First-principles data

We ran r²SCAN on GaAlAs2 (P-4m2) with Zn on 12.5% of the Al sites (1.4×10²¹ cm⁻³) (ordered alloy, periodic array of neutral dopants, at the undoped r2SCAN lattice, no spin-orbit coupling) (remark: not checked against measurements) and found that its E$_{VBM}$ − E$_{F}$ is 0.262 eV and its depth of the Fermi level below the CBM is 1.626 eV.
When GaSb (F-43m) at 6.25% C occupancy of the Sb site (1.1×10²¹ C atoms per cm³) (periodically arranged neutral impurities, cell dimensions from r2SCAN+rVV10 for the undoped crystal, no spin-orbit interaction) is calculated with HSE06 on r2SCAN geometries (remark: not checked against measurements), the hole Fermi energy E$_{v}$ − E$_{F}$ of the undoped host at equal hole density in the rigid-band approximation is 0.386 eV and the Fermi-level density of states N(E$_{F}$) for the same number of holes in rigid host bands is 4.7e+21 per eV per cm³.
When 1.4×10²¹ cm⁻³ Mg-doped GaAlAs$_{2}$ (P-4m2 host, Ga-site dopant fraction 12.5%) (chemically ordered alloy, periodic neutral impurities, r2SCAN lattice of the undoped host, spin-orbit coupling neglected) is calculated with TASK on r2SCAN geometries (remark: not checked against measurements), the hole Fermi energy E$_{v}$ − E$_{F}$ of the undoped host at equal hole density in the rigid-band approximation is 0.296 eV and the Fermi-level density of states N(E$_{F}$) for the same number of holes in rigid host bands is 7.4e+21 per eV per cm³.
When CdTe (space group F-43m) doped with 4.5×10²⁰ cm⁻³ Li occupying 3.12% of the Cd sublattice (periodically arranged neutral impurities, cell dimensions from r2SCAN+rVV10 for the undoped crystal, no spin-orbit interaction) is calculated with LAK on r2SCAN geometries (remark: not checked against measurements), the hole Fermi energy E$_{v}$ − E$_{F}$ of the undoped host at equal hole density in the rigid-band approximation is 0.126 eV and the Fermi-level density of states N(E$_{F}$) for the same number of holes in rigid host bands is 5.5e+21 per eV per cm³.